Computed values

At the RPBE//rev-vdW-DF2 level, CH₃CH(CH₃)NH₂ on Al-terminated Ni₂Al₃(101̄1) (remark: the same calculation in rev-vdW-DF2 missed its lab check on binding energies) shows a harmonic free energy of adsorption at 10 Pa and 200 °C of 0.60 eV, a harmonic free energy of adsorption at 10 Pa and 300 °C of 0.85 eV and a harmonic free energy of adsorption at 10 Pa and 400 °C of 1.11 eV. According to optB88-vdW//rev-vdW-DF2, Al(CH3CH(CH2)CH3)F2 adsorbed on Al-terminated NiAl(100) (remark: the same calculation in rev-vdW-DF2 missed its lab check on binding energies) has a harmonic free energy of adsorption at 10 Pa and 200 °C of -1.36 eV, a harmonic free energy of adsorption at 10 Pa and 300 °C of -1.07 eV and a harmonic free energy of adsorption at 10 Pa and 400 °C of -0.79 eV. According to optB88-vdW//rev-vdW-DF2, HCHO adsorbed on Al/Ru-terminated RuAl(110) (remark: the same calculation in rev-vdW-DF2 missed its lab check on binding energies) has a harmonic free energy of adsorption at 10 Pa and 200 °C of -0.37 eV, a harmonic free energy of adsorption at 10 Pa and 300 °C of -0.10 eV and a harmonic free energy of adsorption at 10 Pa and 400 °C of 0.16 eV. At the optB88-vdW//rev-vdW-DF2 level, adsorbed O₂ on Rh(100) (remark: the same calculation in rev-vdW-DF2 missed its lab check on binding energies) shows a harmonic free energy of adsorption at 10 Pa and 200 °C of -0.76 eV, a harmonic free energy of adsorption at 10 Pa and 300 °C of -0.52 eV and a harmonic free energy of adsorption at 10 Pa and 400 °C of -0.28 eV. According to RPBE//rev-vdW-DF2, SiH₂I₂ on the Sc/Si-terminated ScSi(010) surface (c < a < b setting) (remark: the same calculation in rev-vdW-DF2 missed its lab check on binding energies; an adsorbate has partly split; some starts fell apart, so it may be short-lived) has a harmonic free energy of adsorption at 10 Pa and 200 °C of -1.00 eV, a harmonic free energy of adsorption at 10 Pa and 300 °C of -0.74 eV and a harmonic free energy of adsorption at 10 Pa and 400 °C of -0.49 eV. According to rev-vdW-DF2, adsorbed CHCF on Ir(100) (remark: this method missed its lab check on binding energies) has a harmonic free energy of adsorption at 10 Pa and 200 °C of -3.12 eV, a harmonic free energy of adsorption at 10 Pa and 300 °C of -2.85 eV and a harmonic free energy of adsorption at 10 Pa and 400 °C of -2.58 eV. At the r2SCAN+rVV10//rev-vdW-DF2 level, CH₂NH on η2-CuAl(001), Al/Cu termination, axes chosen so that b < c < a (remark: the same calculation in rev-vdW-DF2 missed its lab check on binding energies) shows a harmonic free energy of adsorption at 10 Pa and 200 °C of -0.85 eV, a harmonic free energy of adsorption at 10 Pa and 300 °C of -0.58 eV and a harmonic free energy of adsorption at 10 Pa and 400 °C of -0.31 eV. At the r2SCAN+rVV10//rev-vdW-DF2 level, adsorbed AlCl on the Al-terminated ZrAl₃(110) slab in the D0₂₃ structure (remark: the same calculation in rev-vdW-DF2 missed its lab check on binding energies; some starts fell apart, so it may be short-lived) shows a harmonic free energy of adsorption at 10 Pa and 200 °C of -1.18 eV, a harmonic free energy of adsorption at 10 Pa and 300 °C of -0.95 eV and a harmonic free energy of adsorption at 10 Pa and 400 °C of -0.73 eV. At the optB88-vdW//rev-vdW-DF2 level, CH3NC(CH3)NCH2 adsorbed on Co/Si-terminated CoSi2(110) (remark: the same calculation in rev-vdW-DF2 missed its lab check on binding energies) shows a harmonic free energy of adsorption at 10 Pa and 200 °C of -1.85 eV, a harmonic free energy of adsorption at 10 Pa and 300 °C of -1.54 eV and a harmonic free energy of adsorption at 10 Pa and 400 °C of -1.23 eV. At the optB88-vdW//rev-vdW-DF2 level, SiF₃CH₃ adsorbed on Ti₅Si₃(0001) exposing both Si and Ti atoms (remark: the same calculation in rev-vdW-DF2 missed its lab check on binding energies; the program warned about an electronic state) shows a harmonic free energy of adsorption at 10 Pa and 200 °C of -0.13 eV, a harmonic free energy of adsorption at 10 Pa and 300 °C of 0.13 eV and a harmonic free energy of adsorption at 10 Pa and 400 °C of 0.39 eV. According to optB88-vdW//rev-vdW-DF2, adsorbed CH₃NCH₂ on Pt(111) (remark: the same calculation in rev-vdW-DF2 missed its lab check on binding energies) has a harmonic free energy of adsorption at 10 Pa and 200 °C of -0.14 eV, a harmonic free energy of adsorption at 10 Pa and 300 °C of 0.15 eV and a harmonic free energy of adsorption at 10 Pa and 400 °C of 0.43 eV.